Task: estimate the DFT (PBEsol) result for tetragonal PZT 50/50 in #99.
Answer: formation enthalpy -2.5 eV per atom

Task: estimate the DFT (PBEsol) result for monoclinic InGaAlN₃ in #8.
Answer: formation enthalpy -0.7 eV per atom

Q: What does DFT (PBE) give for monoclinic KVSe₂ in #15 (remark: doubtful: it includes the strain energy of another functional's geometry)?
A: The formation enthalpy is -0.9 eV per atom.

Q: What does HSE06@PBE give for a sheet of P-gold(I) bromide (number of layers: 2)?
A: The ionization energy is 5.8 eV.

Q: What does PET-MAD-S 1.6 (machine-learned potential) give for the (010) surface of YSc2N3 in Immm (7.0 Å film)?
A: The γ_surf is 1.3 J/m^2.

Q: What does r2SCAN meta-GGA give for the (11-20) surface of In2GaP2Sb in P3m1 (4.3 Å film)?
A: The ionization energy is 5.5 eV.

Task: estimate the r²SCAN+rVV10 result for a sheet of monoclinic WMoS₂Se₂ in #6 (number of layers: 2).
Answer: energy of cleavage 0.4 J/m^2

Task: estimate the DFT (PBE) result for tetragonal MnCo₂Pd in #99.
Answer: density of electronic states g(E) within roughly 0.2 eV on either side of the Fermi level 0.732 states/eV per atom, mean Fermi velocity ⟨vF⟩ 3.044 10⁵ m/s, electron spin polarization in an energy window around EF -51.40 % and maximum local spin moment 3.499 μ_B